* Hf₃Si₂ (P4/mbm, No. 127), dilute limit of Mo doping: r2SCAN meta-GGA E_sol(Mo_Hf) -0.46 eV, E_sol(Mo_Hf) at the solubility limit 0.17 eV, ΔV per Mo-for-Hf substitution -7.8 Å³, binding energy E_bind of the Mo–vacancy pair (Mo on the Hf sublattice) 0.14 eV